ωB97M-V/SMD//B3LYP-D4 predicts that SiF3–Si(GeH3)3 in an aqueous environment (dash indicates the target bond, before onset of attack) has a Si-Si Wiberg bond order (bond to the leaving group) of 0.93, an intrinsic atomic orbital charge on the central Si of 1.71 e, an intrinsic atomic orbital charge on the leaving Si of -0.16 e, a HOMO energy of -9.735 eV and a LUMO energy (may be a diffuse state) of 0.892 eV.
ωB97M-V/SMD//B3LYP-D4 gives the first intermediate in the aqueous cleavage of the Si-Si bond of Si(OH)3-Si(SiH3)(GeH3)2 (a cluster model of SiGe) by HF2⁻ (3 further explicit waters, etchant at 1 mol/L, associative path; at this point: adduct) a Si-Si Wiberg bond order (bond to the leaving group) of 0.82, an intrinsic atomic orbital charge on the central Si of 1.61 e, an intrinsic atomic orbital charge on the leaving Si of -0.20 e and a Si-F Wiberg bond order (new bond) of 0.40.